Simulation summary

monoclinic CuHg2AlTe3Se (Pc) | DFT-LDA (remark: doubtful: it includes the strain energy of another functional's geometry) | formation energy referenced to the Pmn21 phases of CuHg2AlTe4 and CuHg2AlSe4: 11.92 meV/atom